NaSrN (P4/nmm, No. 129) | rev-vdW-DF2 | V/N: 17.2 Å³/atom
SiTeS (Cc) | r2SCAN+rVV10 | calculated band gap: 1.95 eV
Cu3TiTe4 (P-43m) | r²SCAN | plasma energy ħω_p (r2SCAN): 2.33 eV | line resistivity at 8 nm linewidth and 300 K (square cross-section, r2SCAN): 150.7 μΩ·cm | ρ_ph(77 K) from Ziman's resistivity formula: 23.53 μΩ·cm | phonon-limited temperature coefficient of resistivity α (r2SCAN, 300 K): 0.35 % per K | electron transport lifetime τ_tr at room temperature (Drude model, r2SCAN): 7.2 fs | r2SCAN electrical resistivity anisotropy ratio (max/min): 1
KAgO (I4/mmm, No. 139) | r²SCAN | calculated E_P at the smallest direct gap: 0.00 eV
LiAlS2 (P2/m) | r²SCAN | calculated band gap: 3.16 eV
ScSeBr (Pmmn, No. 59) | r2SCAN+D4 | V/N: 27.1 Å³/atom
Ba2TaSbO6 (Fm-3m, No. 225) | r2SCAN+rVV10 | formation energy from the elements: -2.79 eV/atom
TiP (P63/mmc, No. 194) | r²SCAN | crystal density: 4.13 g/cm³ | cohesive energy (E_coh): 5.30 eV/atom | DOS at E_F: 0.743 per eV per atom; vs experimental value: TiP (hexagonal, P63/mmc): density 4.27 g/cm³ (theoretical density)
RbNaSiO3 (Pna21, No. 33) | r²SCAN (remark: without LO-TO splitting) | ω_max(Γ): 1065 cm-1
RbBO2 (Fd-3m) | LDA (remark: without LO-TO splitting) | ω_max(Γ): 1024 cm-1
ZnTe (P6422, No. 181) | r2SCAN+rVV10 | magnetization M: 0.00 Bohr magnetons per atom
ordered HfBr0.5Cl0.5 (R3m, No. 160), temperature: 300, doping: 20 | scattering in proportion to the density of states in PBE with spin-orbit coupling | thermoelectric power for 10²⁰ electrons/cm³ at room temperature assuming a relaxation time inversely proportional to the density of states: 37 μV/K | Seebeck coefficient at room temperature and a hole concentration of 10²⁰ cm⁻³ (scattering rate proportional to the DOS): 98 μV/K